TiAg (P4/nmm) by r2SCAN -> magnetic moment per atom 0.10 μ_B/atom
Rb2NaAu3Bi2 (P2/m) by r2SCAN+rVV10 -> formation energy from the elements -0.37 eV/atom
NaBF4 (I-42m) by r2SCAN -> bulk elastic modulus 30 GPa
Bi2ICl (C2/m) by r2SCAN+rVV10 -> magnetic moment per atom 0.00 μ_B/atom
BeBO2Br (P21) by HSE06 -> calculated Eg (direct) 4.42 eV
Pd2I5Br (P-1) by r2SCAN+rVV10 -> formation energy from the elements -0.22 eV/atom
LiPtRhF6 (P-31c) by r2SCAN -> formation energy from the elements -1.82 eV/atom
Zr3CoSi3 (C2/m) by r2SCAN -> formation energy from the elements -0.92 eV/atom